DFT-HSE06 predicts that Fe on the Si site (Fe$_\text{Si}$) in β-trisilicon tetranitride [P6$_3$/m] (charge -2, spin 2, about Cs symmetry, nucleus: Si with 4 N at 1.65 to 1.76 Å, 3.02 Å from the atom with the most spin, mean of 2 alike) (remark: the isotropic part lacks core polarization) has a principal ²⁹Si hyperfine value (smallest in size) of -0.65 MHz, a principal ²⁹Si hyperfine value (middle in size) of -0.81 MHz and a principal ²⁹Si hyperfine value (largest in size) of -2.46 MHz.
DFT-HSE06 gives substitutional Zn complexed with substitutional Zn (Zn$_\text{Si}$–Zn$_\text{Si}$) in elemental silicon (charge 0, spin 1, about D3d symmetry, nucleus: Si with 4 Si at 2.34 to 2.36 Å, 2.34 Å from the atom with the most spin, mean of 12 alike) (remark: the ground state is unsure; probably depends on the cell's size; the isotropic part lacks core polarization) a principal ²⁹Si hyperfine value (smallest in size) of -0.20 MHz, a principal ²⁹Si hyperfine value (middle in size) of 2.80 MHz and a principal ²⁹Si hyperfine value (largest in size) of 3.23 MHz.